RPBE + dilute-defect thermodynamics with r²SCAN vibrations predicts that Lu_Al–Al_i defect pair in Al$_3$Lu (Pm$\bar{3}$m, no. 221) (lowest-energy configuration found) (remark: not checked against measurements) has a lg c$_d$ at thermal equilibrium, 400 °C, stoichiometric material, c$_d$ per lattice site of -18.5, a base-10 logarithm of the equilibrium number of defects per lattice site at 400 °C in off-stoichiometric material with 0.2 at.% excess aluminum of -23.7 and a base-10 logarithm of the equilibrium number of defects per lattice site at 400 °C in off-stoichiometric material with 0.2 at.% excess lutetium of -11.4.
r2SCAN meta-GGA predicts that an extra C atom in amorphous WSi2 (mean over cells, without zero-point energy) (remark: not checked against measurements; a cell of the glass isn't fully settled; for H in metallic glasses such barriers are mostly above the measured ones; a learned potential made the glass) has an activation energy of permeation (per atom, from diamond) of 2.49 eV and an activation barrier for diffusion of 2.12 eV.
r²SCAN+rVV10 predicts that XeF$_2$ adsorbed on Si(100)-(2×1) with one OH and one H per dimer, all OH on the same side of the row (adsorbed without dissociation, 0.85/nm²) (remark: at best metastable, as a reacted form is lower in r2SCAN+rVV10) has a surface distortion energy of 0.04 eV, an adsorbate contribution to the deformation energy of 0.02 eV, an interaction energy of adsorbate and substrate frozen in their adsorbed geometries of -0.52 eV, a nonlocal dispersion contribution to the adsorption energy of -0.19 eV, a ΔZPVE upon adsorption of 0.02 eV and a top harmonic vibrational wavenumber of the adsorbate of 528 1/cm.
CCSD(T)//ωB97X-D3(BJ) gives the gas-phase dissociative electron attachment e⁻ + Ni(OH)2 → Ni(OH)⁻ + OH (remark: not checked against measurements; a ground state's spin is unsure) an E$_{th}$ (thermochemical, 0 K) of 3.14 eV.
HSE06 on r²SCAN geometries gives a Ga atom (neighbours O at 1.80, 1.84, 1.89 and 1.89 Å; nearest metal Zn at 2.65 Å; 3.98 Å from the defect) at an O vacancy holding one H (charge 0; as H on metal; the missing O was bonded to 4 Zn; nearest metals Zn at 1.8 Å, Zn at 1.8 Å, Zn at 2.2 Å, Zn at 2.7 Å and Zn at 3.3 Å) in non-crystalline Ga-Zn oxide of metal composition Ga:Zn = 1:5 (remark: not checked against measurements; a learned potential made the glass; it may ionize in a larger cell; this method's Ga and In couplings were 30 to 70% too small in two measured radicals; the isotropic part lacks core polarization; this form is never the stable one in HSE06) a Ga-69 isotropic HFCC of 94.0 MHz, a principal value of A(⁶⁹Ga) with the smallest magnitude of 91.0 MHz, an intermediate-magnitude principal value of the ⁶⁹Ga hyperfine tensor of 91.0 MHz and a ⁶⁹Ga hyperfine coupling A$_{zz}$ (largest-magnitude principal value) of 101 MHz.
rev-vdW-DF2 predicts that the band of the antisymmetric deformation of CH3 bonded to Si (6 modes per cell) at the reacting site after the step O-H* + SiMe3(OEt) → O-SiMe3* + EtOH on a-SiO$_2$ surface at a coverage of 4.1 OH/nm² (1.5 nm² per periodic cell) (remark: not checked against measurements; one small patch, and a learned potential made the glass; the product may have lower forms) has an IR intensity per cell with the field normal to the surface of 6.6 km/mol.
r²SCAN+rVV10//rev-vdW-DF2 gives the reaction HMe-amd* → Me-amd* + H* on Si-terminated IrSi(011) (axes b < a < c) (HMe-amd: N,N'-dimethylacetamidine, Me-amd: N,N'-dimethylacetamidinate) (remark: the same calculation in rev-vdW-DF2 missed its lab check) an energy barrier for the surface reaction from the adsorbed initial state of 0.75 eV and a saddle-point energy with respect to the gaseous reactant of -1.78 eV.
binary-encounter-Bethe (BEB) theory on Hartree-Fock orbitals with an ωB97M-V threshold gives gaseous PH2(NEt2) (name: (diethylamino)phosphine) (remark: not checked against measurements) a maximum of the total ionization cross section σ$_{ion}$(E) for electron collisions of 17.1 Å² and an electron energy at the ionization cross section maximum of 72 eV.
r2SCAN meta-GGA gives a free-standing 1.42 nm thick (110) film of NiAl (Pm-3m) (7 atomic layers) a geometry-optimised interlayer separation (layers 1 and 2 from the top) of 2.016 Å, a geometry-optimised interlayer separation (layers 2 and 3 from the top) of 2.013 Å and a geometry-optimised interlayer separation (layers 3 and 4 from the top) of 2.032 Å.
HSE06 ΔSCF on r²SCAN+rVV10 geometries gives a surface Al atom (bonded to 3 O, and to Cl of the adsorbate; 0.2 Å above the adsorbate-free surface's top heavy atom) beside intact adsorbed SiCl4 on bare α-Al2O3(0001) (coverage 0.73 per nm²) (remark: its lab check passed, but had no case like this; at best metastable, as a reacted form is lower) an Al 2p3/2 CLS relative to the substrate component of 0.19 eV.
B2GP-PLYP-D3(BJ)//ωB97X-D3(BJ) predicts that gaseous Re(OH)3 (name: trihydroxorhenium) (remark: not checked against measurements; a ground state's spin is unsure) has an ionization energy (adiabatic) of 7.53 eV.
r2SCAN meta-GGA predicts that antipolar orthorhombic (Pbca) HfO$_2$ co-doped with 6.25 cat.% Sc and 6.25 cat.% Nb (cell and ions relaxed to zero stress, single Hf$_{28}$Sc$_2$Nb$_2$O$_{64}$ SQS cell) (remark: not checked against measurements) has an energy relative to the polar orthorhombic Pca2_1 phase of -12.9 meV per formula unit.
RPBE-D3//r²SCAN+rVV10 predicts that SiH3(NiPr2) adsorbed on fluorinated monoclinic HfO2(001), with 7.6 bridging F per nm² (coverage 0.95 per nm², intact) (remark: not checked against measurements; one of several forms of this termination; the surface is metastable, as it has a lower form) has an adsorption energy (negative if bound) of -0.84 eV.
r²SCAN-D4//ωB97X-D3(BJ) gives the gas-phase ion-pair formation e⁻ + SiH(NHMe) → SiH⁻ + NHMe⁺ (rearranged) + e⁻ (remark: not checked against measurements) an E$_{th}$ (thermochemical, 0 K) of 8.85 eV.
DFT (PBEsol) predicts that La-doped rocksalt Al$_{0.67}$Sc$_{0.33}$N with 16.7% of the cation sites substituted (cell and ions relaxed to zero stress, single Al$_{24}$Sc$_{16}$La$_8$N$_{48}$ SQS cell) (remark: not checked against measurements) has an a-axis lattice parameter of 4.488 Å.
r2SCAN meta-GGA predicts that a free-standing 1.84 nm thick (010) film of NiSi (Pnma) (11 atomic layers, with 3.5 O atoms/nm² adsorbed in an ordered layer on the top face, 300 K, current along [100]) (remark: not checked against measurements) has a width-normalised ballistic conductance for a chemical potential shift of -0.2 eV of 10.5 G₀/nm, a width-normalised ballistic conductance for a chemical potential shift of -0.1 eV of 11.0 G₀/nm, a width-normalised ballistic conductance for a chemical potential shift of +0.1 eV of 12.5 G₀/nm and a width-normalised ballistic conductance for a chemical potential shift of +0.2 eV of 12.9 G₀/nm.
RPBE predicts that interstitial O at the Σ7 (321)[-111] symmetric tilt grain boundary in CsCl-type RuAl (one impurity atom per 1.00 nm²) (remark: not checked against measurements) has a Rice-Wang change in cleavage work per impurity atom (negative when embrittling), impurity at its minimum-energy site on either cleaved surface of -1.50 eV.
r²SCAN+rVV10 with PBEsol's Born charges and ε∞ predicts that Ga-doped rutile TiO$_2$ with 2 Ga replacing Ti and 1 O vacancy per 8 formula units ((101) film with in-plane lattice fixed to MoO$_2$, most favorable arrangement found, P1 symmetry, in the ideal rutile frame, one domain, fixed-cell response at 0 K) (remark: this method missed its lab check; for one orientation of the dopants; undoped rutile TiO2 comes out much too soft) has a large-signal out-of-plane permittivity over ±1 MV/cm of 49.2, an out-of-plane induced polarization at 1 MV/cm (stiffer sense) of 4.25 μC/cm2 and a dielectric energy storage density under 1 MV/cm perpendicular to the film for the stiffer field sign of 2.12 J/cm³.
r²SCAN + Boltzmann transport with a constant relaxation time predicts that RhGe (Pnma) (r2SCAN structure, axes b < a < c) (remark: this method missed its lab check on Hall coefficients for a constant mean free path; a component's sign depends on the scattering that is assumed; so anisotropic that a polycrystal's value can lie far from the mean) has an ordinary low-field Hall coefficient R$_H$ for B ∥ a at 295 K (negative for electrons) of 3.22 ×10⁻¹⁰ m³/C, an ordinary Hall coefficient for B ∥ b and ω$_{cτ}$ ≪ 1 at 295 K (R$_H$ < 0 for electrons) of -1.36 ×10⁻¹⁰ m³/C, a weak-field ordinary Hall constant at 295 K for a c-axis field (positive if hole-like) of 3.33 ×10⁻¹⁰ m³/C and a directional mean of the ordinary Hall coefficient for ω$_{cτ}$ ≪ 1 at 295 K (R$_H$ < 0 for electrons) of 1.73 ×10⁻¹⁰ m³/C.
RPBE//rev-vdW-DF2 predicts that the surface reaction SiCl_ads + H_ads → HCl_ads + Si_ads on Mo(110) (remark: not checked against measurements) has a ΔE$_{rxn}$ (species adsorbed separately) of 1.78 eV.
ωB97M(2)//PBE0-D3(BJ) predicts that the gas-phase reaction GaH2(NHtBu) → GaH + tBuNH2 (remark: not checked against measurements) has a H$_{TS}$ − H$_{reactants}$ at 298 K, single step of 252.0 kJ mol⁻¹.
B2GP-PLYP-D3(BJ)//ωB97X-D3(BJ) gives the gas-phase dissociative electron attachment e⁻ + ZrCl3(NHMe) → ZrCl2(NHMe) + Cl⁻ (remark: not checked against measurements) an E$_{th}$ (thermochemical, 0 K) of 1.54 eV.
r²SCAN+rVV10//rev-vdW-DF2 predicts that Ta(NH$_3$)Cl* on the N-terminated ε-TaN(10$\bar{1}$1) surface (remark: the same calculation in rev-vdW-DF2 missed its lab check; some starts fell apart, so it may be short-lived) has a formation energy referenced to solid Ta and gas-phase HCl, NH$_3$ and H$_2$ of -2.90 eV.
r²SCAN+rVV10 predicts that the reaction HfCp(NMe2)3 → C11H22HfN3* + H* (by C-H scission; HfCp(NMe2)3 = (cyclopentadienyl)tris(dimethylamido)hafnium) at a full inhibitor layer of butanoic acid (bound by nPrCOOH → C4H7O* + O* + ½ H2; 4.0 per nm²) on bare W(110) (1.48 nm² cell) has a Bader charge of the reacting W atom at the transition state of 0.78 e, a Bader charge of the reacting C atom at the transition state of 0.57 e and a Bader charge of the reacting H atom at the transition state of -0.28 e.
CCSD(T)//ωB97X-D3(BJ) predicts that the gas-phase dissociation SnCl(NH2)3 → Sn(NH2)3 + Cl (remark: not checked against measurements) has a bond dissociation energy at 0 K of 3.95 eV.
harmonic transition-state theory on optB88-vdW//rev-vdW-DF2 predicts that the reaction cyclo[CH(SiI)CHCHCHCH]* → (Cp)* + SiI* on Sc/Si-terminated ScSi(010) (axes c < a < b) (remark: the same calculation in rev-vdW-DF2 missed its lab check on barriers; the program warned about an electronic state; the path may rise further; a lower path, on which other bonds change too, may exist; the barrier may be far too high, as the path may not begin at the reactant's lowest pose; only an estimate, as no saddle converged) has a common logarithm of the rate constant of the back reaction in s⁻¹ per site, at 300 °C and unit coverages of -12.3.
r²SCAN+rVV10 predicts that the reaction [C5H6O2]H* + Hf(MeCp)2Me(OMe) → [C5H6O2]Hf(MeCp)2(OMe)* + CH4 (Hf(MeCp)2Me(OMe) = methoxo(methyl)bis(methylcyclopentadienyl)hafnium) at a full inhibitor layer of acetylacetone (enol) (bound by Hacac → C5H7O2* + ½ H2; 2.5 per nm²), less one molecule per cell, on bare Ru(0001) (1.57 nm² cell) has a Bader charge of the reacting O atom at the transition state of -1.22 e, a Bader charge of the reacting H atom at the transition state of 0.47 e, a Bader charge of the reacting Hf atom at the transition state of 2.30 e and a Bader charge of the reacting C atom at the transition state of -0.49 e.
LAK + Landauer transport gives the Al-terminated θ-CuAl2(110) / about 10 Å of melt-quenched TiN / Al-terminated θ-CuAl2(110) junction (the lowest in energy of 3 small samples, listed from the bottom up, close-packed rows parallel) (remark: the same calculation in r2SCAN missed its lab check on sharp joins of pure metals; a learned potential made the glass) a specific resistance of 5.26 fΩ m², a mean electron reflectivity of 82.1 % and an areal Landauer conductance of 0.1563 ×10¹⁵ S/m².
r²SCAN+rVV10//rev-vdW-DF2 predicts that the reaction CH2CCH* → CH2C* + CH* on Si/Ti-terminated C54-TiSi2(131) (axes a < b < c) (remark: not checked against measurements) has a ΔE$_{rxn}$ (species adsorbed separately) of -0.07 eV.
harmonic transition-state theory on r²SCAN+rVV10//rev-vdW-DF2 predicts that the reaction Al(CH3CH(CH2)CH3)2(acac)* → Al(CH3CH(CH2)CH3)2* + acac* on Al-terminated θ-CuAl2(001) (acac: acetylacetonate) (remark: the same calculation in rev-vdW-DF2 missed its lab check on barriers; DFT didn't follow the whole path) has a log10 of the forward rate constant in s⁻¹ at 200 °C of -0.9, a log10 of the forward rate constant in s⁻¹ at 300 °C of 1.8, a log10 of the forward rate constant in s⁻¹ at 400 °C of 3.7 and a log10 of the fraction of gas-phase collisions with the surface that lead to reaction at 300 °C of -1.6.
transition-state theory on rev-vdW-DF2//r²SCAN+rVV10 (no better than guessing on published processes) gives the initial uptake of tricarbonyl(cycloheptatriene)molybdenum after the inhibitor (dimethylamino)trimethylsilane (100 Pa; a layer with a one-molecule gap in each cell wherever it stays) on pristine TiN(100) against an amorphous SiO$_2$ surface carrying 4.1 OH groups per nm² (partial pressure of the precursor: 10 Pa) (remark: this method missed its lab check on sticking probabilities; first steps on ideal surfaces, not a film's selectivity; one patch of a glass that a learned potential made; the limits are for a further step that takes 1 s or no time; the slab has a lower form; this approach missed its lab check on selectivity; uptake on SiO2 is rough; uptake on TiN(100) may be too high) a lower bound on log₁₀(r_TiN(100)/r_SiO$_2$) at 150 °C of 14.4, a lower bound on log₁₀(r_TiN(100)/r_SiO$_2$) at 250 °C of 11.0, an upper limit of the base-10 logarithm of the uptake rate on TiN(100) relative to SiO$_2$ at 150 °C of 19.9 and an upper limit of the base-10 logarithm of the uptake rate on TiN(100) relative to SiO$_2$ at 250 °C of 19.5.
r²SCAN with half a core hole gives an O atom (neighbours Zn at 2.05 Å (which has 4 O), In at 2.07 Å (6 O), In at 2.12 Å (6 O)) in amorphous mixed oxide of indium, gallium and zinc in the atomic proportions 4:1:1 (undefected host, quenched structure no. 4, broadening width 1 eV, energies corrected to reproduce the experimental peak in ZnO) (remark: not checked against measurements; a learned potential made the glass) an absolute height of the 1st of 4 peaks in the oxygen K-edge absorption spectrum of 1.39 Mb, a maximum cross-section σ$_{max}$ of O K-edge absorption peak 2 of 4 of 0.65 Mb, an O K-edge absorption cross section at the 3rd of 4 peaks of 0.65 Mb and an O K-edge XAS intensity at the top of peak 4 of 4 (as a cross section) of 0.62 Mb.